DFT results

- intermetallic Y2RhCu [P4/mmm]: r2SCAN V/N 20.3 Å³/atom
- scandium molybdenum germanide (Sc2Mo3Ge4) [Pnma]: r2SCAN V/N 16.5 Å³/atom
- Na2BaGeTe4 [I-42m]: r²SCAN+rVV10 V/N 32.2 Å³/atom
- intermetallic Ta2WIr [P4/mmm]: r2SCAN V/N 16.4 Å³/atom
- intermetallic GdCdGa [P-62m]: r2SCAN V/N 22.5 Å³/atom
- intermetallic Ta2Pt9In [P4/mmm]: r2SCAN V/N 15.8 Å³/atom
- copper magnesium scandium selenide (Cu3MgScSe4) [P-43m]: r2SCAN V/N 21.9 Å³/atom
- intermetallic HfTi2Rh3 [P4/mmm]: r2SCAN V/N 15.5 Å³/atom
- Lu2Mo4O15 [P21/c]: r2SCAN V/N 15.4 Å³/atom
- Ba3In2TeO9 [Immm]: r2SCAN V/N 14.5 Å³/atom
- intermetallic Fe3Rh3Pt2 [Pmmm]: r2SCAN V/N 13.7 Å³/atom
- C13H8O3S [C2/c]: r²SCAN+rVV10 V/N 9.6 Å³/atom